Simulation summary

crystal & space group & functional & remark & result \\
\hline
WP₃O₉ & Cc, no. 9 & r2SCAN+U & - & minimum phosphorus–oxygen bond distance d_min 1.48 angstrom; minimum tungsten–oxygen bond distance d_min 2.10 angstrom \\
Na₃GaB₄O₉ & P2₁/m, no. 11 & r²SCAN & - & energy above hull (E_hull) 0.0 meV/atom; cohesive energy 5.77 eV per atom; D_calc 2.99 g/cc \\
Rh₅PtGa₆ & Immm, no. 71 & r²SCAN & - & formation energy -0.69 eV per atom \\
K6Ti2O7 & P21/c & r²SCAN & - & formation energy -2.42 eV per atom \\
LaFeCN & P4/nmm, no. 129 & r²SCAN & metallic, and in good metals electrons carry most of the heat & ratio of bulk to shear moduli (K/G) 2.02; longitudinal elastic wave velocity (v_l) 6.13 km s⁻¹; transverse sound velocity 3.35 km s⁻¹; Debye velocity 3.73 km s⁻¹; Debye temperature (Θ_D) 477 K; minimum phonon thermal conductivity 1.3 W/m-K \\
Y₁₀PdAl₃ & P6₃/mmc, no. 194 & r²SCAN & - & EFG tensor eigenvalue V_zz for Pd 19.7 ×10²¹ V/m²; quadrupole asymmetry parameter for palladium 0.00; magnitude of C_Q(Pd) 315 MHz; highest nuclear quadrupole resonance frequency of palladium 94.4 MHz; EFG tensor eigenvalue V_zz for Al -1.43 ×10²¹ V/m²; quadrupole asymmetry parameter for aluminum 0.71 \\
YRhB₄ & Pbam, no. 55 & r²SCAN & metallic, and in good metals electrons carry most of the heat & PBEsol Wiedemann-Franz electronic thermal conductivity κ_el at room temperature 19 W/m-K; ratio of bulk to shear moduli (K/G) 1.41; longitudinal elastic wave velocity (v_l) 8.20 km s⁻¹; transverse sound velocity 4.96 km s⁻¹; Debye velocity 5.48 km s⁻¹; Debye temperature (Θ_D) 752 K; minimum phonon thermal conductivity 2.1 W/m-K \\
delafossite cuprous ferrite & R3̄m, no. 166 & r2SCAN + spin-orbit coupling & - & MAE/V 0.78 MJ/m³; anisotropy energy E_ani 0.22 meV per magnetic atom \\